Simulation summary

Nb5C6 in P63/mcm, #193; MACE-MPA-0 (machine-learned potential); mean atomic volume: 12.1 A^3/atom
WSTe in Pm; rev-vdW-DF2; minimum first-shell distance around Te: 2.710 Å; distance from Te to its farthest first-shell neighbor: 2.738 Å
MnBr2, 2D form; GGA-PBE; net magnetization: 1.67 Bohr magnetons per atom
Sc2GaN3 in P-3m1, +1% biaxial strain in the (0001) plane; GGA-PBE; softest optical mode frequency at q = 0 (negative if unstable): 102.0 cm⁻¹; direction-averaged optical dielectric constant: 9.757; directionally averaged long-wavelength refractive index: 3.124
cristobalite-type BAsO4 in I-4, +3% biaxial strain in the (110) plane, other dimensions held; GGA-PBEsol (remark: without LO-TO splitting); highest-frequency Γ mode without LO–TO splitting: 940 cm⁻¹
Al2PSb in R3m, #160, biaxially strained by -1% in the (0001) plane; GGA-PBE (remark: without LO-TO splitting); highest-frequency Γ mode without LO–TO splitting: 408 cm⁻¹
MoSSe in Cm, +1% biaxial strain in the (100) plane; PBE+D3(BJ); cell parameter a: 25.41 Å; unit-cell edge length b: 3.244 Å; cell length c: 5.614 Å; mass per unit volume: 6.090 g cm⁻³; average nearest-neighbor distance: 2.447 Å; minimum first-shell distance around S: 2.398 Å
Ti2SiGe in Pmma, #51; r²SCAN (remark: doubtful: it includes the strain energy of another functional's geometry); formation energy: -0.43 eV/atom
HfZrNb2O8 in Amm2, #38, biaxially strained by +1% in the (001) plane; r²SCAN; distance from Hf to its farthest first-shell neighbor: 2.394 Å; out-of-plane strain normal to (001): -0.475 %
Mn2PAs in Pmc21, #26, biaxially strained by -0.75% in the (001) plane; SevenNet-0 (machine-learned potential); mean atomic volume: 12.9 A^3/atom
Cr2Nb2C3Si in P3m1, +0.5% biaxial strain in the (0001) plane; LDA; out-of-plane strain normal to (0001): -0.514 %
InAl3O6 in R3, #146, biaxially strained by +2% in the (0001) plane; GGA-PBEsol (remark: without LO-TO splitting); highest-frequency Γ mode without LO–TO splitting: 674 cm⁻¹
Li2AsPS6 in Cm, #8, biaxially strained by +1% in the (100) plane; PET-OMat-S+D3(BJ) (machine-learned potential); elastic strain energy: 0.527 meV/atom; average in-plane normal stress (+ tensile, − compressive): 0.425 GPa
Pb3ZrTi2O9 in P4mm, #99, under uniaxial strain of +2.4% in the [001] direction; SCAN; calculated electronic band gap: 2.28 eV
Si2CO6 in C222, #21; PBEsol+D3; calculated electronic band gap: 5.93 eV
MnPtP in F-43m, #216; GGA-PBE (remark: without LO-TO splitting); highest-frequency Γ mode without LO–TO splitting: 218 cm⁻¹